Ag2AuCu2 (Cm); optB88-vdW; near-Fermi-level density of states (DOS, window half-width ≈ 0.4 eV) 0.277 states/eV per atom
L10 CoFe; HSE06 hybrid DFT; near-Fermi-level density of states (DOS, window half-width ≈ 0.4 eV) 0.298 states/eV per atom; spin polarisation near the Fermi level -31.11 %; maximum site-projected spin moment 3.517 μB; vs observed: Fe0.5Co0.5 (alloy): ordered moment = 2.9 μB (for Fe, neutron diffraction)
Mg<sub>3</sub>Hf<sub>3</sub>NiPd<sub>5</sub> (Cmm2), at p = 4 GPa; HSE12s; near-Fermi-level density of states (DOS, window half-width ≈ 0.4 eV) 0.446 states/eV per atom
Nb4VCrC2N4 (Cm); DFT (PBEsol); near-Fermi-level density of states (DOS, window half-width ≈ 0.4 eV) 0.387 states/eV per atom
Sr5CaAg4Zn2 (C2/m), at 4 GPa; r2SCAN meta-GGA; near-Fermi-level density of states (DOS, window half-width ≈ 0.4 eV) 0.683 states/eV per atom
MgZn7Ge4 (P-43m); HSE06 hybrid DFT; near-Fermi-level density of states (DOS, window half-width ≈ 0.4 eV) 0.141 states/eV per atom; highest Gamma-point phonon wavenumber of the calculated cell 272.4 cm⁻¹
In<sub>7</sub>N<sub>3</sub>As<sub>3</sub>Sb (Imm2), under uniaxial strain of -0.8% in the [001] direction; r2SCAN meta-GGA; near-Fermi-level density of states (DOS, window half-width ≈ 0.4 eV) 0.123 states/eV per atom; strain energy 0.199 meV per atom; uniaxial stress σ (positive in tension) -0.339 GPa
Zn3Al (Pm-3m); HSE06 hybrid DFT; near-Fermi-level density of states (DOS, window half-width ≈ 0.4 eV) 0.262 states/eV per atom; highest Gamma-point phonon wavenumber of the calculated cell 253.7 cm⁻¹
Ca<sub>2</sub>FeN<sub>2</sub> (C2/m); r2SCAN meta-GGA (remark: not the ground state); near-Fermi-level density of states (DOS, window half-width ≈ 0.4 eV) 0.237 states/eV per atom; spin polarisation near the Fermi level -31.18 %; maximum site-projected spin moment 1.723 μB
Cu3PdNi4 (R-3m); r²SCAN+rVV10; near-Fermi-level density of states (DOS, window half-width ≈ 0.4 eV) 0.878 states/eV per atom; spin polarisation near the Fermi level -60.81 %; maximum site-projected spin moment 0.667 μB
Ti<sub>2</sub>FeCoAl<sub>8</sub> (I4/mmm); r²SCAN+SOC; near-Fermi-level density of states (DOS, window half-width ≈ 0.4 eV) 0.372 states/eV per atom; maximum site-projected spin moment 1.140 μB; largest single-atom μ<sub>orb</sub> (magnitude) 0.017 μB
LaHf<sub>2</sub>Cd<sub>3</sub>In<sub>6</sub> (C2/m), with the lattice vectors of LaHf<sub>2</sub>Zn<sub>3</sub>In<sub>6</sub>; AM05; near-Fermi-level density of states (DOS, window half-width ≈ 0.4 eV) 0.358 states/eV per atom
HfZrV<sub>10</sub> (C2/m); TM; near-Fermi-level density of states (DOS, window half-width ≈ 0.4 eV) 1.633 states/eV per atom
Ta<sub>2</sub>NbC<sub>3</sub> (P4/nmm); HSE06 hybrid DFT; near-Fermi-level density of states (DOS, window half-width ≈ 0.4 eV) 0.243 states/eV per atom
BaCaAu<sub>2</sub>P<sub>2</sub> (C2/m); HSE06 hybrid DFT; near-Fermi-level density of states (DOS, window half-width ≈ 0.4 eV) 0.088 states/eV per atom
W2Mo2Ge3Si5 (P4mm); HSEsol; near-Fermi-level density of states (DOS, window half-width ≈ 0.4 eV) 0.077 states/eV per atom
TaNb3Se8 (R-3m); r²SCAN+D3(BJ); near-Fermi-level density of states (DOS, window half-width ≈ 0.4 eV) 0.519 states/eV per atom; highest Gamma-point phonon wavenumber of the calculated cell 304.6 cm⁻¹; mixing energy relative to TaSe<sub>2</sub> and NbSe<sub>2</sub> in the R-3m structure -1.728 meV per atom
ZrNbWN<sub>3</sub> (P-3m1); vdW-DF; near-Fermi-level density of states (DOS, window half-width ≈ 0.4 eV) 0.373 states/eV per atom
Mg2Ta2IBr7 (Cm), on the lattice of Mg2V2IBr7; r²SCAN+D3(BJ); near-Fermi-level density of states (DOS, window half-width ≈ 0.4 eV) 0.416 states/eV per atom
Ge<sub>5</sub>C (Imm2); r2SCAN meta-GGA; near-Fermi-level density of states (DOS, window half-width ≈ 0.4 eV) 0.058 states/eV per atom; highest Gamma-point phonon wavenumber of the calculated cell 642.4 cm⁻¹
BaO<sub>4</sub> (C2/c); DFT-LDA; near-Fermi-level density of states (DOS, window half-width ≈ 0.4 eV) 0.998 states/eV per atom
MnMo<sub>3</sub>Co<sub>4</sub> (I4/mmm); DFT (PBEsol); near-Fermi-level density of states (DOS, window half-width ≈ 0.4 eV) 0.898 states/eV per atom; spin polarisation near the Fermi level 6.38 %; Voigt–Reuss–Hill shear modulus 137.3 GPa; Young's modulus (Voigt–Reuss–Hill average) 352.0 GPa; highest Gamma-point phonon wavenumber of the calculated cell 284.3 cm⁻¹; maximum site-projected spin moment 1.494 μB
Ru<sub>2</sub>CuAl<sub>3</sub> (P4/mmm); LAK; near-Fermi-level density of states (DOS, window half-width ≈ 0.4 eV) 0.332 states/eV per atom
Sc<sub>3</sub>Co<sub>2</sub>Zn (P4/mmm); HISS; near-Fermi-level density of states (DOS, window half-width ≈ 0.4 eV) 0.415 states/eV per atom; spin polarisation near the Fermi level 30.69 %; maximum site-projected spin moment 1.639 μB
Ti<sub>3</sub>P<sub>4</sub> (Pnma); optB88-vdW; near-Fermi-level density of states (DOS, window half-width ≈ 0.4 eV) 0.476 states/eV per atom
N<sub>2</sub>Te<sub>3</sub>O (Cc); DFT-LDA; near-Fermi-level density of states (DOS, window half-width ≈ 0.4 eV) 0.245 states/eV per atom
TiNb<sub>2</sub>N<sub>3</sub> (P6<sub>3</sub>/mmc); DFT-LDA; near-Fermi-level density of states (DOS, window half-width ≈ 0.4 eV) 0.362 states/eV per atom
FeSi2 (P4/mmm); AM05; near-Fermi-level density of states (DOS, window half-width ≈ 0.4 eV) 0.411 states/eV per atom
MnTe5 (P2/m); PBEsol+SOC; near-Fermi-level density of states (DOS, window half-width ≈ 0.4 eV) 0.471 states/eV per atom; maximum site-projected spin moment 3.685 μB; largest single-atom μ<sub>orb</sub> (magnitude) 0.074 μB
MgInZr<sub>8</sub>Cu<sub>2</sub> (I4/mmm); r²SCAN+SOC; near-Fermi-level density of states (DOS, window half-width ≈ 0.4 eV) 0.790 states/eV per atom
Sc<sub>3</sub>Ir<sub>3</sub>Rh<sub>3</sub>AlGa<sub>2</sub> (Imm2); AM05; near-Fermi-level density of states (DOS, window half-width ≈ 0.4 eV) 0.248 states/eV per atom
Sn<sub>2</sub>Te<sub>2</sub>S (C2/m); DFT-LDA; near-Fermi-level density of states (DOS, window half-width ≈ 0.4 eV) 0.455 states/eV per atom; highest Gamma-point phonon wavenumber of the calculated cell 191.9 cm⁻¹